Computed values

crystal	symmetry	method	result
orthorhombic SrNiSi2	Cmcm	r2SCAN meta-GGA	flat-surface solar absorptance 47 %; plasmonic figure of merit −ε′/ε″ at 800 nm 0.41; R(800 nm) 57 %; visible light transmission (VLT) at 10 nm film thickness 44 %; absolute reflectance anisotropy between polarizations at 800 nm 13 points; second-largest principal plasma energy ħω_p as a fraction of the largest 0.86
Cu2Al	I4/mmm	r2SCAN meta-GGA	flat-surface solar absorptance 28 %; plasmonic figure of merit −ε′/ε″ at 800 nm 2.20; R(800 nm) 84 %; visible light transmission (VLT) at 10 nm film thickness 39 %; absolute reflectance anisotropy between polarizations at 800 nm 6 points
monoclinic Ca2Pd2In	C2/c	r2SCAN meta-GGA	flat-surface solar absorptance 36 %; plasmonic figure of merit −ε′/ε″ at 633 nm 0.66; R(633 nm) 65 %; visible light transmission (VLT) at 10 nm film thickness 38 %
cubic LiPtGa2	Fm-3m	r2SCAN meta-GGA	flat-surface solar absorptance 33 %; plasmonic figure of merit −ε′/ε″ at 633 nm 0.61; R(633 nm) 58 %; visible light transmission (VLT) at 10 nm film thickness 42 %; absolute reflectance anisotropy between polarizations at 633 nm 0 points; second-largest principal plasma energy ħω_p as a fraction of the largest 1
monoclinic Sc4Se4S	C2/m	r2SCAN meta-GGA	flat-surface solar absorptance 65 %; visible light transmission (VLT) at 200 nm film thickness 13 %
orthorhombic Mg3Au2Sn3	Imm2	r2SCAN meta-GGA	flat-surface solar absorptance 32 %; plasmonic figure of merit −ε′/ε″ at 633 nm 1.34; R(633 nm) 68 %; visible light transmission (VLT) at 10 nm film thickness 58 %; absolute reflectance anisotropy between polarizations at 633 nm 8 points; a* − b* 36
orthorhombic MgPdSn	Pnma	r2SCAN meta-GGA	flat-surface solar absorptance 29 %; plasmonic figure of merit −ε′/ε″ at 633 nm 1.00; R(633 nm) 71 %; visible light transmission (VLT) at 10 nm film thickness 33 %; absolute reflectance anisotropy between polarizations at 633 nm 3 points
tetragonal NiCuAl2	P4/mmm	r2SCAN meta-GGA	flat-surface solar absorptance 37 %; plasmonic figure of merit −ε′/ε″ at 350 nm 0.28; R(350 nm) 48 %; visible light transmission (VLT) at 10 nm film thickness 18 %; absolute reflectance anisotropy between polarizations at 350 nm 10 points; second-largest principal plasma energy ħω_p as a fraction of the largest 1
orthorhombic ZrSiSb	Pnma	r2SCAN meta-GGA	flat-surface solar absorptance 52 %; plasmonic figure of merit −ε′/ε″ at 633 nm 0.00; R(633 nm) 41 %
Li2ZnGe3	Pmn21	r2SCAN meta-GGA	flat-surface solar absorptance 51 %; plasmonic figure of merit −ε′/ε″ at 250 nm 0.94; R(250 nm) 66 %; visible light transmission (VLT) at 10 nm film thickness 14 %; absolute reflectance anisotropy between polarizations at 250 nm 1 points; second-largest principal plasma energy ħω_p as a fraction of the largest 0.63
AcSbTe2	Amm2	r2SCAN meta-GGA	flat-surface solar absorptance 42 %; plasmonic figure of merit −ε′/ε″ at 633 nm 1.37; R(633 nm) 64 %; visible light transmission (VLT) at 10 nm film thickness 74 %
trigonal Ta2CTe2	P-3m1	r2SCAN+rVV10	flat-surface solar absorptance 52 %; plasmonic figure of merit −ε′/ε″ at 633 nm 0.00; R(633 nm) 48 %